r2SCAN run on AlN7O2Si5Sr (P1) finished: electron mass (at 10° from [011]) = 0.44 m_e, electron mass (at 15° from [1−11]) = 0.46 m_e, electron mass (at 22° from the normal to the bc plane) = 0.54 m_e
r2SCAN+rVV10 run on BaCuS2ScTe (Cmcm) finished: electron mass (along a) = 0.41 m_e, electron mass (along c) = 1.3 m_e, electron mass (along b) = 2.6 m_e
r2SCAN run on Ge7N10Sr (Pc) finished: electron mass (at 3° from [101]) = 0.27 m_e, electron mass (at 17° from [10−1]) = 0.29 m_e, electron mass (along b) = 0.32 m_e
r2SCAN+rVV10 run on RbSeH (P21/m) finished: electron mass (at 13° from [101]) = 0.45 m_e, electron mass (across that direction) = 0.33 m_e
r2SCAN run on BaCrO4 (I4_1/a) finished: electron mass (in the ab plane) = 3.7 m_e, electron mass (along c) = 4.5 m_e
r2SCAN run on Ba4Cr2NbS9 (P321) finished: electron mass (in the ab plane) = 44 m_e, electron mass (along c) = 0.96 m_e
r2SCAN+U+rVV10 run on InGa2TiBr6 (P-1) finished: electron mass (at 16° from [110]) = 2.2 m_e, electron mass (at 13° from the normal to the ab plane) = 2.7 m_e, electron mass (at 9° from [1−10]) = 4.7 m_e
r2SCAN+rVV10 run on CuNpRbSe3 (Cmcm) finished: electron mass (along c) = 2.5 m_e, electron mass (along a) = 4.8 m_e, electron mass (along b) = 48 m_e
r2SCAN+rVV10 run on BiBr6Li2Na (R3) finished: electron mass (in the ab plane) = 0.86 m_e, electron mass (along c) = 3.1 m_e
r2SCAN run on SrSiF (R-3m) finished: electron mass (in the ab plane) = 0.23 m_e, electron mass (along c) = 2.6 m_e
r2SCAN run on KNaZnP2O7 (P21/c) finished: electron mass (at 7° from the normal to the bc plane) = 0.49 m_e, electron mass (at 7° from c) = 0.55 m_e, electron mass (along b) = 0.57 m_e
r2SCAN run on Al2AuCuO4 (P-6m2) finished: electron mass (in the ab plane) = 1.4 m_e, electron mass (along c) = 0.41 m_e